CaLa2HfO6 (010) (P21/c), 11.9 Å thin film by HISS+SOC => E_vac − E_VBM 6.75 eV